First-principles data

At the r2SCAN level, PrSn3 [Pm-3m] shows a states at the Fermi level per eV per atom of its element (Pr 5d) of 0.58, a states at the Fermi level per eV per atom of its element (Sn 5s) of 0.11 and a states at the Fermi level per eV per atom of its element (Sn 5p) of 0.50.